We ran MACE-MPA-0+D3(BJ) (machine-learned potential) on Al4In4NAs7 (space group R3m, No. 160) (at 2 GPa) (remark: without LO-TO splitting) and found that its highest zone-center phonon is 691 cm⁻¹. We ran MACE-MPA-0 (machine-learned potential) on Sc2GaAlN4 (space group I-4) (+1.6% biaxial strain in the (001) plane) and found that its volume is 13 Å³ per atom. We ran GGA-PBEsol on CoGe (space group Pnma, No. 62) and found that its density of states within about 0.4 eV of the Fermi level is 0.826 states/eV per atom. When AlYLaCd (space group F-43m, No. 216) is calculated with DFT-LDA, the density of states within about 0.2 eV of the Fermi level is 0.926 states/eV per atom and the mean Fermi velocity is 2.619 10⁵ m/s. When GaAlIn4P2As4 (space group Cm, No. 8) (-1.5% biaxial strain in the (001) plane) is calculated with PET-MAD-S 1.6+D3(BJ) (machine-learned potential), the lowest optical phonon at the zone centre (negative if imaginary) is 42.77 cm⁻¹. We ran HSE on Ni2Ge (space group Pmmn, No. 59) and found that its calculated band gap is 0.0 eV. When Ta2CoAl3 (space group R-3m) (at 7.5 GPa) is calculated with r²SCAN, the resistivity from phonons at 300 K (in the basal plane) is 37.96 μΩ cm, the resistivity from phonons at 300 K (along c) is 28.88 μΩ cm, the electron-phonon coupling constant λ is 0.363 and the electrons' mean free path at 300 K is 4.265 nm. We ran DFT-LDA on ZnMgSSe (space group R3m, No. 160) (-1.5% biaxial strain in the (10-10) plane) and found that its volume is 22 Å³ per atom. When GaSr3O (space group Pm-3m, No. 221) is calculated with PET-OMAD-S (machine-learned potential), the shear modulus (Hill average) is 29.46 GPa, the Young's modulus (Hill average) is 71.39 GPa, the elastic constant C11 is 74.29 GPa, the elastic constant C12 is 24.73 GPa, the elastic constant C44 is 33.07 GPa and the Poisson's ratio (Hill average) is 0.211. When 1T-NbSe2 is calculated with rVV10 (remark: without LO-TO splitting), the highest zone-center phonon is 289 cm⁻¹. When Zr3SSe5 (space group P3m1, No. 156) (+2% biaxial strain in the (0001) plane) is calculated with PET-OMat-S+D3(BJ) (machine-learned potential), the volume is 25 Å³ per atom. When CuAcTeO6 (space group P312, No. 149) (+1.2% shear strain between [11-20] and [0001]) is calculated with r²SCAN+rVV10, the calculated band gap is 1.1 eV.